Simulation summary

substitutional carbon defect (C_Si) near the Al2O3-on-SiC interface (4H polytype, (0001) plane), 4H-SiC (0001) (Si face) against Al2O3, interface 1, 1.0 Å deep on the 4H-SiC side, C_3O_1 site; hybrid DFT (HSE06) (remark: one site in one model; a metastable level; includes a wider rearrangement of the stack; this method missed its lab check; includes rebonding); vertical level above valence band of 4H-SiC (charge +2 to +1) 1.94 eV; relaxation energy after the vertical transition (charge +2 to +1) 1.78 eV; mass-weighted displacement ΔQ between the charge states (+2/+1) 8.0 amu^½ Å
near-interfacial interstitial C in a stack of nitrided SiO2 on the polar faces of 4H-SiC, 1.8 Å into the amorphous SiO2 from interface 1, the Si face, (0001), of 4H-SiC against nitrided SiO2, bonded to 1 C + 1 H at charge +2, bonded to 1 C + 2 Si at charge -2; hybrid DFT (HSE06) (remark: one site in one model; one charge is only metastable; not converged with the cell's size; this method missed its lab check); vertical level above valence band of 4H-SiC (charge -2 to -1) 2.62 eV; relaxation energy after the vertical transition (charge -2 to -1) 0.72 eV; mass-weighted displacement ΔQ between the charge states (-1/-2) 1.6 amu^½ Å